{"compound": "ScInGa2Al4O12", "space_group": "Pm", "method": "vdW-DF-cx", "mean electron effective mass [m_e]": 0.36}
{"compound": "Zr3CN2", "space_group": "P-3m1", "system": "neutral N-on-C antisite defect (N_C), 24-atom supercell, elemental reference states", "method": "PBE", "formation energy [eV]": -1.6}
{"compound": "Sn4Au2Ag2La3", "space_group": "Imm2", "method": "PET-MAD-S 1.6 (machine-learned potential)", "formation energy [eV/atom]": -0.7}
{"compound": "MoTi(100)", "space_group": "Cmmm", "system": "slab thickness = 7.9 Å", "method": "PBE", "work function [eV]": 3.7}
{"compound": "Zn5S3Se2(100)", "space_group": "C2", "system": "slab thickness = 17.3 Å", "method": "PBEsol", "ionization energy [eV]": 5.7}
{"compound": "Sn3S2Se4", "space_group": "R3", "method": "PBE+D3(BJ)", "volume [Å³/atom]": 24}
{"compound": "In2Ga3AlSb6", "space_group": "Cm", "method": "MACE-MPA-0+D3(BJ) (machine-learned potential)", "bulk modulus [GPa]": 52}
{"compound": "lithium bismuthide (Li3Bi)", "space_group": "P6_3/mmc", "experiment": "Li3Bi (Fm-3m): formation enthalpy -232.3 kJ/mol, or -0.6019 eV/atom", "method": "RPBE", "remark": "doubtful: it includes the strain energy of another functional's geometry", "formation energy [eV/atom]": -0.5}
{"compound": "Mn2TiSnO6", "space_group": "R3", "system": "Bi substituting for Ti, 1 in 4", "method": "PBE", "substitution energy [eV]": 6.1}
{"compound": "ScLuSi2O7", "space_group": "C2", "method": "PBEsol", "formation energy [eV/atom]": -3.3}
{"compound": "rhodium ditelluride (RhTe2)", "space_group": "Pnnm", "system": "(100) slab, slab thickness = 5.4 Å", "method": "revPBE", "work function [eV]": 4.4}
{"compound": "titanium (Ti)", "system": "film, in (10-10) orientation,, ~11 Å thick, outermost Ti replaced by Nb", "method": "PBE", "mean distance to the nearest neighbour [Å]": 2.626, "height between the outermost atoms [Å]": 8.932, "distance from a replaced site to the nearest atom of the rest of the film [Å]": 2.553}
{"compound": "GeSnO4", "space_group": "Cmmm", "method": "PBE", "calculated band gap [eV]": 0.6}
{"compound": "Y2CoAgSb2", "space_group": "R3m", "method": "PBEsol", "shear modulus (Hill average) [GPa]": 48.20, "Young's modulus (Hill average) [GPa]": 123.0, "elastic constant C11 [GPa]": 152.4, "elastic constant C12 [GPa]": 64.42}
{"compound": "C49-titanium disilicide(001)", "system": "slab thickness = 5.3 Å", "method": "PBE", "remark": "doubtful: it includes the strain energy of another functional's geometry", "surface energy [J/m2]": 1.7}
{"compound": "MoB4", "space_group": "Immm", "method": "PBEsol", "volume [Å³/atom]": 8}